HfTi3Si4 (Pmn21), -0.5% biaxial strain in the (001) plane by PET-MAD-S 1.6 (machine-learned potential) → volume 15.2 Å³/atom